{"compound": "AlBe2AgTe4", "space_group": "I-4", "method": "r2SCAN+rVV10", "atomic volume [Å³/atom]": 26}
{"compound": "Mn2PSe", "space_group": "C2", "method": "r2SCAN+rVV10", "calculated Eg [eV]": 0.0}
{"compound": "AuXeF5", "space_group": "Cm", "method": "r2SCAN+D4", "calculated minimum direct band gap [eV]": 2.15}
{"compound": "Fe3Ca2O8", "space_group": "C2", "method": "r²SCAN", "highest magnetic moment on any atom [μB]": 3.57, "magnetization [T]": 0.00, "min(E_non-FM) − EFM [meV per magnetic atom]": -79}
{"compound": "Ag2LiNaI4", "space_group": "P2/m", "method": "r²SCAN", "formation energy from the elements [eV per atom]": -0.8}
{"compound": "MoYF6", "space_group": "Fm-3m", "method": "r²SCAN", "calculated minimum direct band gap [eV]": 3.00}
{"compound": "CoW4Si", "space_group": "I422", "method": "r²SCAN", "crystallographic density Dx [g/cm^3]": 16.03, "cohesion energy [eV per atom]": 6.94, "DOS(EF) [per eV per atom]": 0.81}
{"compound": "BaTiWN4", "space_group": "I-4", "method": "HSE", "formation energy from the elements [eV per atom]": -1.0}